[r2SCAN+rVV10] PbGeF4 (P4/nmm): atomic volume = 14.4 A^3/atom